{"formula": "SrHOBr", "sg": "C2/m", "case": "(010) surface, 10.6 Å film", "xc": "HISS", "theoretical band gap [eV]": 6.01}
{"formula": "CuZrP2", "sg": "P4/nmm", "case": "(100) surface, 7.1 Å film", "xc": "r2SCAN meta-GGA", "mean distance to the nearest neighbour [Å]": 2.437, "distance between the film's outermost nuclei [Å]": 5.565, "shortest distance between two atoms [Å]": 2.283}
{"formula": "Na4CuAgCl6", "sg": "Cmmm", "xc": "mTASK", "remark": "doubtful", "hole mass (harmonic mean over directions) [m_e]": 3.780}
{"formula": "Al3Au4", "sg": "I4/mmm, #139", "case": "(110) slab, 7.3 Å film", "xc": "r2SCAN meta-GGA", "mean distance to the nearest neighbour [Å]": 2.605, "distance between the film's outermost nuclei [Å]": 5.136, "shortest distance between two atoms [Å]": 2.560}
{"formula": "ordered Hf0.5Zr0.5NbSn", "sg": "I4mm, #107", "case": "(100) slab, 6.0 Å film", "xc": "r2SCAN meta-GGA", "mean distance to the nearest neighbour [Å]": 2.859, "distance between the film's outermost nuclei [Å]": 4.361, "shortest distance between two atoms [Å]": 2.669}
{"formula": "Al2GaBAs4", "sg": "R3m, #160", "case": "V_Al^{0} (site 1 of 2), 32-atom cell", "xc": "DFT-LDA", "theoretical gap between filled and empty levels [eV]": 0.000}
{"formula": "Al3CuNiPdY3", "sg": "P3, #143", "case": "Pd_Al^{0}, 27-atom cell", "xc": "r2SCAN+rVV10", "density of states within about 0.4 eV of the Fermi level [states/eV per atom]": 0.649}
{"formula": "Cd6STe5", "sg": "P3m1, #156", "case": "As_Te (site 1 of 5), 1 in 15", "xc": "r2SCAN meta-GGA", "remark": "doubtful: the moment doesn't fit the electron count, so bands are partly filled on this k-mesh", "theoretical widest gap near the Fermi level [eV]": 0.594, "theoretical gap between filled and empty levels [eV]": 0.000}
{"formula": "NiIr4", "sg": "R-3m, #166", "case": "(10-11) slab, 7.0 Å film", "xc": "r2SCAN meta-GGA", "mean distance to the nearest neighbour [Å]": 2.537, "distance between the film's outermost nuclei [Å]": 6.032, "shortest distance between two atoms [Å]": 2.499}
{"formula": "rutile-type tungsten(IV) oxide", "case": "S_O, 6.25% S", "xc": "r2SCAN meta-GGA", "remark": "doubtful: the cells may differ in a second way, such as a distortion that only some of them made, so their differences needn't come from the stated change", "lattice constant a [Å]": 4.996, "lattice constant c [Å]": 2.758}
{"formula": "GaAuZr", "sg": "P-6m2, #187", "xc": "optB88-vdW", "density of states within about 0.2 eV of the Fermi level [states/eV per atom]": 0.322}
{"formula": "PtRh2Mg5", "sg": "Pbam, #55", "case": "V_Mg^{0} (13-fold site), 32-atom cell, from the pure elements", "xc": "DFT-LDA", "remark": "doubtful: it includes the strain energy of another functional's geometry", "formation energy [eV]": 2.66}
{"formula": "Ni2AsSe2", "sg": "P63/mmc, #194", "case": "isolated sheet, 1 layer", "xc": "r2SCAN+D3(BJ)", "work function [eV]": 5.33}
{"formula": "RhRu4Sc5", "sg": "P4/mmm, #123", "xc": "PET-MAD-S 1.6 (machine-learned potential)", "lowest optical phonon at the zone centre (negative if imaginary) [cm⁻¹]": 49.91}
{"formula": "CuB2C8N8", "sg": "C2/m", "xc": "HSE06+D3", "largest spin moment on one atom [μB]": 0.790}
{"formula": "stannite copper cadmium tin sulphide", "case": "Cr_Cd, 1 in 4", "xc": "WC", "net spin moment of the cell [μB]": 3.926, "largest spin moment on one atom [μB]": 3.256}